PBE+D3(BJ) run on SnSiO4 (I41md), +1% uniaxial strain along [001] finished: hole mass (harmonic mean over directions) = 1.448 m_e